Simulation summary

Compound	System	Functional	Remark	Q_Bader of Cu (ground state) [e]	Final-state partial charge on Cu from Bader analysis, including the charge of the core hole [e]
pristine Cu(111)	surface Cu atom (bonded to 9 Cu, and to N of the adsorbate; 0.2 Å above the adsorbate-free surface's top heavy atom) beside intact adsorbed (3-dimethylaminopropyl)dimethylindium, coverage 1.14 per nm²	r2SCAN on r2SCAN+rVV10 geometries	partly dissociated, with a bond stretched by over 18%; at best metastable, as a reacted form is lower	0.16	0.66